Calculated properties

| crystal | system | theory | remark | result |
|---|---|---|---|---|
| HF attack on the germanium model cluster Ge(GeH3)(OH)2-GeH3 with Ge–Ge bond rupture in aqueous solution | 1 extra explicit H2O, etchant concentration 1 mol/L, direct, adduct-free | ωB97M-V/C-PCM//B3LYP-D4 | this method missed its lab check; ωB97M-V's barriers for Ge and SiGe are far above those from measured etch rates | Gibbs energy of activation at 25 °C taken as the largest increase from the reactants or any preceding minimum 192.3 kJ mol⁻¹; log₁₀(k_TST/s⁻¹) per bond (25 °C, [etchant] = 1 M) -20.9 |
| aqueous Ge(OH)3-OSiH3 + HF reaction (Ge–O cleavage, SiGe oxide cluster model) | 2 additional explicit water molecules, 1 M etchant, associative mechanism | LC-ωPBE-D3(BJ)/SMD//B3LYP-D4 | this method missed its lab check | Gibbs energy of activation at 25 °C taken as the largest increase from the reactants or any preceding minimum 41.1 kJ mol⁻¹; log₁₀(k_TST/s⁻¹) per bond (25 °C, [etchant] = 1 M) 5.6 |
| the aqueous oxidation of the Si-Si bond of SiH3-SiH3 (a cluster model of silicon) by HO2⁻ | 4 further explicit waters, etchant at 1 mol/L, an alternative to the lowest path found, multistep oxidation | PBE0-D3(BJ)/SMD//B3LYP-D4 | this method missed its lab check | Gibbs energy of activation at 25 °C taken as the largest increase from the reactants or any preceding minimum 51.8 kJ mol⁻¹ |
| aqueous-phase hydrolysis of the Si-O linkage by water in the Si(GeH3)3-OH cluster representing SiGe | neat H₂O, associative path, 3 added explicit H₂O | LC-ωPBE-D3(BJ)/SMD//B3LYP-D4 | this method missed its lab check | Gibbs energy of activation at 25 °C taken as the largest increase from the reactants or any preceding minimum 90.6 kJ mol⁻¹; log10 of the Eyring rate constant per bond (s⁻¹) in pure water at 25 °C -3.1 |
| Si-Si bond of Si(OH)-Si at a corner of an H-terminated ten-atom silicon cluster (a (111) surface model), oxidized by H2O2 in the presence of HCl in water | stepwise oxidation by 1 molar preassociated etchant with 3 added explicit waters | ωB97M-V/SMD//B3LYP-D4 | this method missed its lab check | Gibbs energy of activation at 25 °C taken as the largest increase from the reactants or any preceding minimum 113.0 kJ mol⁻¹; log10(k_Eyring/s⁻¹) per bond at 25 °C with 1 mol/L pre-associated etchant -7.0 |
| aqueous oxidation of the Si-H bond of SiH(GeH3)2-H (a SiGe cluster model) by H2O2 with HF | 3 additional explicit waters, 1 M preassociated etchant, alternative (not the lowest) path, one-step oxidation | ωB97M-V/SMD//B3LYP-D4 | this method missed its lab check | Gibbs energy of activation at 25 °C taken as the largest increase from the reactants or any preceding minimum 159.8 kJ mol⁻¹ |
| Hf-O bond scission by aqueous OH⁻ in HfF3-OSi(OH)3 (a model cluster for Hf silicate) | reactants plus 3 explicit H2O, etchant conc. 1 M, hydrolysis route | ωB97M-V/C-PCM//B3LYP-D4 | this method missed its lab check; the metal has fewer neighbors than in many solids, so may react far more easily than its film; the metal may hold too few waters; ωB97M-V's barriers on metals are below measured ones; forms with a further bridge, which can be much lower, were left out | Gibbs energy of activation at 25 °C taken as the largest increase from the reactants or any preceding minimum 69.5 kJ mol⁻¹; log₁₀(k_TST/s⁻¹) per bond (25 °C, [etchant] = 1 M) 0.6 |
| H2O2-induced oxidation in water of the Ge–Si linkage in a Ge(SiH3)(OH)2–SiH3 cluster representing SiGe | no additional explicit water molecules, 1 M etchant, stepwise oxidation | DLPNO-CCSD(T)/CBS//B3LYP-D4 plus ωB97M-V/SMD solvation | this method missed its lab check; ωB97M-V's barriers for Ge and SiGe are far above those from measured etch rates | Gibbs energy of activation at 25 °C taken as the largest increase from the reactants or any preceding minimum 121.4 kJ mol⁻¹; log₁₀(k_TST/s⁻¹) per bond (25 °C, [etchant] = 1 M) -8.5 |
| aqueous Si(GeH3)(OH)2-GeH3 + HF reaction (Si–Ge cleavage, SiGe cluster model) | 4 additional explicit water molecules, 1 M etchant, associative mechanism | ωB97M-V/SMD//B3LYP-D4 | this method missed its lab check; ωB97M-V's barriers for Ge and SiGe are far above those from measured etch rates | Gibbs energy of activation at 25 °C taken as the largest increase from the reactants or any preceding minimum 52.8 kJ mol⁻¹; log₁₀(k_TST/s⁻¹) per bond (25 °C, [etchant] = 1 M) 3.5; log k2 (Eyring, per bond, k2 in M⁻¹ s⁻¹, 25 °C, infinite dilution) 3.5 |
| breaking of the Zr-O bond in a cluster model of ZrO2, Zr(OH)3-OZr(OH)3, on reaction with HF2⁻ in the aqueous phase | 1 extra explicit water, etchant concentration 1 mol dm⁻³, route on which the metal binds the new group first | LC-ωPBE-D3(BJ)/SMD//B3LYP-D4 | this method missed its lab check; the metal has fewer neighbors than in many solids, so may react far more easily than its film; the metal may hold too few waters; with so few waters the barrier may be far off; ωB97M-V's barriers on metals are below measured ones; forms with a further bridge, which can be much lower, were left out | Gibbs energy of activation at 25 °C taken as the largest increase from the reactants or any preceding minimum 56.1 kJ mol⁻¹; log₁₀(k_TST/s⁻¹) per bond (25 °C, [etchant] = 1 M) 3.0 |
| cleavage of the SiHF-Si back bond (the Si-Si bond) by water with H3PO4 as helper on an edge of a ten-atom Si cluster capped with H, representing a Si(100) face, in aqueous solution | 3 extra explicit H2O, [etchant] = 1 M, associative alternative to the lowest pathway found | LC-ωPBE-D3(BJ)/SMD//B3LYP-D4 | this method missed its lab check | Gibbs energy of activation at 25 °C taken as the largest increase from the reactants or any preceding minimum 121.2 kJ mol⁻¹ |
| the aqueous cleavage of the W-O bond of WO2(OH)-OWO2OH (a cluster model of WO3) by HF2⁻ | 6 further explicit waters, etchant at 1 mol/L, a path on which the metal first binds the new group | ωB97M-V/SMD//B3LYP-D4 | this method missed its lab check; the metal has fewer neighbors than in many solids, so may react far more easily than its film; the metal may hold too few waters; ωB97M-V's barriers on metals are below measured ones; forms with a further bridge, which can be much lower, were left out | Gibbs energy of activation at 25 °C taken as the largest increase from the reactants or any preceding minimum 49.1 kJ mol⁻¹; log₁₀(k_TST/s⁻¹) per bond (25 °C, [etchant] = 1 M) 4.2 |
| scission by aqueous HF2⁻ of the Hf–N bond in a HfF3-NH2 cluster modeling the oxidized surface of hafnium nitride | 3 extra explicit H2O, [etchant] = 1 M, incoming ligand coordinates to the metal first | LC-ωPBE-D3(BJ)/SMD//B3LYP-D4 | this method missed its lab check; the metal has fewer neighbors than in many solids, so may react far more easily than its film; the metal may hold too few waters; ωB97M-V's barriers on metals are below measured ones | Gibbs energy of activation at 25 °C taken as the largest increase from the reactants or any preceding minimum 50.4 kJ mol⁻¹; log₁₀(k_TST/s⁻¹) per bond (25 °C, [etchant] = 1 M) 4.0 |
| the aqueous cleavage of the Ge-O bond of Ge(OH)3-OSiH3 (a cluster model of SiGe's oxide) by oxalic acid | 3 further explicit waters, etchant at 1 mol/L, associative path | r2SCAN-D4/SMD//B3LYP-D4 | this method missed its lab check | Gibbs energy of activation at 25 °C taken as the largest increase from the reactants or any preceding minimum 37.8 kJ mol⁻¹; log₁₀(k_TST/s⁻¹) per bond (25 °C, [etchant] = 1 M) 6.2 |
| HF attack on the germanium model cluster Ge(GeH3)(OH)F-GeH3 with Ge–Ge bond rupture in aqueous solution | 3 extra explicit H2O, [etchant] = 1 M, associative alternative to the lowest pathway found | r2SCAN-D4/SMD//B3LYP-D4 | this method missed its lab check; ωB97M-V's barriers for Ge and SiGe are far above those from measured etch rates | Gibbs energy of activation at 25 °C taken as the largest increase from the reactants or any preceding minimum 133.9 kJ mol⁻¹ |
| aqueous oxidation of the Si-H bond of Si-H at a corner of a ten-atom cage cut from silicon and capped with H, as on a (111) face (a cluster model of silicon) by H2O2 with HF | 3 additional explicit water molecules, 1 M preassociated etchant, single-step oxidation | ωB97M-V/C-PCM//B3LYP-D4 | this method missed its lab check | Gibbs energy of activation at 25 °C taken as the largest increase from the reactants or any preceding minimum 150.2 kJ mol⁻¹; log10(k_Eyring/s⁻¹) per bond at 25 °C with 1 mol/L pre-associated etchant -13.5 |
| aqueous-phase H2O2 oxidation of the Si(SiH3)2(OH)-SiH3 cluster model of Si at its Si-Si bond | multistep oxidation in 1 M etchant with 4 extra explicit solvent waters | PBE0-D3(BJ)/SMD//B3LYP-D4 | this method missed its lab check | Gibbs energy of activation at 25 °C taken as the largest increase from the reactants or any preceding minimum 80.7 kJ mol⁻¹; log₁₀(k_TST/s⁻¹) per bond (25 °C, [etchant] = 1 M) -1.4 |
| aqueous-phase hydrolysis of the Al-P linkage by water in the AlCl2(H2O)-PH2 cluster representing AlP | extra explicit H2O: 3, medium: pure water, reaction: hydrolysis | r2SCAN-D4/SMD//B3LYP-D4 | this method missed its lab check; the metal has fewer neighbors than in many solids, so may react far more easily than its film; the metal may hold too few waters; ωB97M-V's barriers on metals are below measured ones | Gibbs energy of activation at 25 °C taken as the largest increase from the reactants or any preceding minimum 22.3 kJ mol⁻¹; log10 of the Eyring rate constant per bond (s⁻¹) in pure water at 25 °C 8.9 |
| the aqueous cleavage of the Si-H bond of SiH(SiH3)F-H (a cluster model of silicon) by OH⁻ | 3 further explicit waters, etchant at 1 mol/L, associative path | DLPNO-CCSD(T)/CBS//B3LYP-D4 plus ωB97M-V/SMD solvation | this method missed its lab check; another path, with a much lower barrier, may be taken instead; rough, as its top isn't a saddle | Gibbs energy of activation at 25 °C taken as the largest increase from the reactants or any preceding minimum 43.9 kJ mol⁻¹; log₁₀(k_TST/s⁻¹) per bond (25 °C, [etchant] = 1 M) 5.1 |
| Ti-O bond scission by aqueous OH⁻ in TiF3-OSi(OH)3 (a model cluster for Ti silicate) | reactants plus 3 explicit H2O, etchant conc. 1 M, hydrolysis route | LC-ωPBE-D3(BJ)/SMD//B3LYP-D4 | this method missed its lab check; the metal has fewer neighbors than in many solids, so may react far more easily than its film; the metal may hold too few waters; ωB97M-V's barriers on metals are below measured ones; forms with a further bridge, which can be much lower, were left out | Gibbs energy of activation at 25 °C taken as the largest increase from the reactants or any preceding minimum 19.0 kJ mol⁻¹; log₁₀(k_TST/s⁻¹) per bond (25 °C, [etchant] = 1 M) 9.5 |
| cleavage of the W–O bond by aqueous Cl⁻ in the WO2(OH)-OWO2OH cluster model of WO3 | extra explicit H2O: 3, etchant: 1 mol/L, path: alternative to lowest found, mechanism: metal binds incoming group first | ωB97M-V/SMD//B3LYP-D4 | this method missed its lab check; the metal has fewer neighbors than in many solids, so may react far more easily than its film; the metal may hold too few waters; ωB97M-V's barriers on metals are below measured ones; forms with a further bridge, which can be much lower, were left out | Gibbs energy of activation at 25 °C taken as the largest increase from the reactants or any preceding minimum 51.2 kJ mol⁻¹ |
| aqueous Al(OH)2(H2O)-AsH2 + HCl reaction (Al–As cleavage, AlAs cluster model) | 1 M pre-complexed etchant, +3 explicit H2O, direct reaction, no adduct formed | PBE0-D3(BJ)/SMD//B3LYP-D4 | this method missed its lab check; the metal has fewer neighbors than in many solids, so may react far more easily than its film; the metal may hold too few waters; ωB97M-V's barriers on metals are below measured ones | ΔG‡(25 °C, largest rise from reactants or any earlier minimum, incl. off-path) 44.5 kJ mol⁻¹; log10(k_Eyring/s⁻¹) per bond at 25 °C with 1 mol/L pre-associated etchant 5.0 |
| aqueous-phase H2SO5 oxidation of the Si(SiH3)(OH)2-SiH3 cluster model of Si at its Si-Si bond | 3 additional explicit water molecules, 1 M preassociated etchant, single-step oxidation | ωB97M-V/C-PCM//B3LYP-D4 | this method missed its lab check | Gibbs energy of activation at 25 °C taken as the largest increase from the reactants or any preceding minimum 97.1 kJ mol⁻¹; log10(k_Eyring/s⁻¹) per bond at 25 °C with 1 mol/L pre-associated etchant -4.2 |
| OH⁻-driven cleavage of the Si-O linkage of Si(OH)3-OH in water | 4 additional explicit water molecules, 1 M etchant, associative mechanism | LC-ωPBE-D3(BJ)/SMD//B3LYP-D4 | this method missed its lab check | Gibbs energy of activation at 25 °C taken as the largest increase from the reactants or any preceding minimum 49.7 kJ mol⁻¹; log₁₀(k_TST/s⁻¹) per bond (25 °C, [etchant] = 1 M) 4.1 |
| the aqueous oxidation of the Si-Si bond of SiH(SiH3)2-SiH3 (a cluster model of silicon) by HO2⁻ | 6 further explicit waters, etchant at 1 mol/L, multistep oxidation | ωB97M-V/C-PCM//B3LYP-D4 | this method missed its lab check | Gibbs energy of activation at 25 °C taken as the largest increase from the reactants or any preceding minimum 55.7 kJ mol⁻¹; log₁₀(k_TST/s⁻¹) per bond (25 °C, [etchant] = 1 M) 3.0 |
| Ge–F bond cleavage in Ge(OH)3-F by HF in aqueous solution | 3 additional explicit water molecules, 1 M etchant, associative mechanism | DLPNO-CCSD(T)/CBS//B3LYP-D4 plus ωB97M-V/SMD solvation | this method missed its lab check | Gibbs energy of activation at 25 °C taken as the largest increase from the reactants or any preceding minimum 36.1 kJ mol⁻¹; log₁₀(k_TST/s⁻¹) per bond (25 °C, [etchant] = 1 M) 6.5 |
| splitting of the silicon model compound SiH2(SiH3)-SiH3 at the Si-Si bond by the HF2⁻ anion in water | 2 extra explicit H2O, [etchant] = 1 M, associative alternative to the lowest pathway found | PBE0-D3(BJ)/SMD//B3LYP-D4 | this method missed its lab check | Gibbs energy of activation at 25 °C taken as the largest increase from the reactants or any preceding minimum 112.1 kJ mol⁻¹ |
| aqueous Si–Si bond cleavage in SiF3-SiH3 (a cluster model of silicon) by H2O with the assistance of NH3 | 3 additional explicit water molecules, 1 M etchant, associative mechanism | ωB97M-V/SMD//B3LYP-D4 | this method missed its lab check | Gibbs energy of activation at 25 °C taken as the largest increase from the reactants or any preceding minimum 74.5 kJ mol⁻¹; log₁₀(k_TST/s⁻¹) per bond (25 °C, [etchant] = 1 M) -0.3; log k2 (Eyring, per bond, k2 in M⁻¹ s⁻¹, 25 °C, infinite dilution) 5.2 |
| Si–Si cleavage step in silicon wet etching by aqueous HF with H3O⁺ (cluster model SiH2(OH)-SiH3) | 3 extra explicit H2O, [preassociated etchant] = 1 M, associative alternative to the lowest-energy path found | ωB97M-V/C-PCM//B3LYP-D4 | this method missed its lab check | Gibbs energy of activation at 25 °C taken as the largest increase from the reactants or any preceding minimum 124.0 kJ mol⁻¹ |
| aqueous Nb–N bond cleavage by H2O in NbO(OH)2-NHNbO(OH)2 (oxidized Nb nitride surface cluster) | extra explicit H2O: 3, medium: pure water, reaction: hydrolysis | PBE0-D3(BJ)/SMD//B3LYP-D4 | this method missed its lab check; the metal has fewer neighbors than in many solids, so may react far more easily than its film; the metal may hold too few waters; ωB97M-V's barriers on metals are below measured ones; forms with a further bridge, which can be much lower, were left out | Gibbs energy of activation at 25 °C taken as the largest increase from the reactants or any preceding minimum 26.2 kJ mol⁻¹; log10 of the Eyring rate constant per bond (s⁻¹) in pure water at 25 °C 8.2 |
| breaking of the Si-O bond in a cluster model of SiO2, Si(OSiH3)F2-OSiH3, on reaction with HF2⁻ in the aqueous phase | without additional explicit water molecules, etchant 1 mol L⁻¹, associative route other than the lowest path found | r2SCAN-D4/SMD//B3LYP-D4 | this method missed its lab check; rough, as a constrained structure stands in for a saddle; with so few waters the barrier may be far off | Gibbs energy of activation at 25 °C taken as the largest increase from the reactants or any preceding minimum 63.0 kJ mol⁻¹ |
| aqueous oxidation of an edge Si(OH)2-Si linkage in an H-terminated 10-atom Si cluster that represents the (100) surface, by H2O2 in the presence of HF | stepwise oxidation by 1 molar preassociated etchant with 3 added explicit waters | PBE0-D3(BJ)/SMD//B3LYP-D4 | this method missed its lab check | Gibbs energy of activation at 25 °C taken as the largest increase from the reactants or any preceding minimum 71.7 kJ mol⁻¹; log10(k_Eyring/s⁻¹) per bond at 25 °C with 1 mol/L pre-associated etchant 0.2 |